Computed values

r2SCAN (VASP) run on hexagonal SiC (P63mc), Na_i at a (4,1)-type SF on the (0001) plane, 4H polytype, Zhdanov symbol read towards the Si-terminated face, charge state q = +1 (remark: not checked against measurements; uncertain by about 0.005 eV from the potential step across the fault) finished: segregation energy at the lowest site near the fault centre, negative if bound, from the lower-energy side of the polar fault = 0.115 eV